{"compound": "NeV2S4", "space_group": "C2/m", "method": "r2SCAN", "remark": "the magnetic order is undecided", "magnetic moment per atom [μ_B/atom]": 0.29}
{"compound": "Os3Ir2Cu", "space_group": "P-6m2", "method": "r2SCAN", "magnetic moment per atom [μ_B/atom]": 0.00}
{"compound": "Ac2SnI2", "space_group": "R-3m", "method": "rev-vdW-DF2", "magnetic moment per atom [μ_B/atom]": 0.00}
{"compound": "AcFe5As3", "space_group": "P21/m", "method": "r2SCAN", "magnetic moment per atom [μ_B/atom]": 0.93}
{"compound": "ZrCuSn", "space_group": "Pnma", "method": "r2SCAN", "magnetic moment per atom [μ_B/atom]": 0.00}
{"compound": "Ca3AsN", "space_group": "Pnma", "method": "r2SCANh", "magnetic moment per atom [μ_B/atom]": 0.00}
{"compound": "ZrFeCoAl", "space_group": "F-43m", "method": "r2SCAN", "magnetic moment per atom [μ_B/atom]": 0.00}
{"compound": "BiCuS2", "space_group": "Pnma", "method": "HSE06+D3", "magnetic moment per atom [μ_B/atom]": 0.00}
{"compound": "Al3AsO6", "space_group": "P-3", "method": "r2SCAN+rVV10", "magnetic moment per atom [μ_B/atom]": 0.00}
{"compound": "Ba3HgTa2O9", "space_group": "P-3m1", "method": "HSE06", "magnetic moment per atom [μ_B/atom]": 0.00}
{"compound": "KPdAlCl6", "space_group": "P-1", "method": "r2SCAN+rVV10", "magnetic moment per atom [μ_B/atom]": 0.00}
{"compound": "Mn3CuC", "space_group": "Pm-3m", "method": "PBE", "magnetic moment per atom [μ_B/atom]": 1.60}
{"compound": "LaCdPb", "space_group": "P-62m", "method": "r2SCAN", "magnetic moment per atom [μ_B/atom]": 0.00}
{"compound": "α-molybdenum diboride", "space_group": "P6/mmm", "method": "PBE", "magnetic moment per atom [μ_B/atom]": 0.00}
{"compound": "KBiFeOsO6", "space_group": "R3", "method": "r2SCAN", "magnetic moment per atom [μ_B/atom]": 0.00}
{"compound": "K3Ta3O6(BO3)2", "space_group": "P-62m", "method": "r2SCAN+rVV10", "magnetic moment per atom [μ_B/atom]": 0.00}